Computed values

Within DFT (PBEsol), Ca and Hf co-doped wurtzite AlN (16.7% and 16.7% of cation sites, respectively) ((0001) film, biaxial strain ε = -1%, one Al32Ca8Hf8N48 quasirandom cell, no domain walls) (remark: not checked against measurements) is found to have an elastic constant C11 of 265 GPa, an elastic constant C12 of 134 GPa, an elastic constant C13 of 117 GPa, an elastic constant C33 of 225 GPa and an elastic constant C44 of 71 GPa.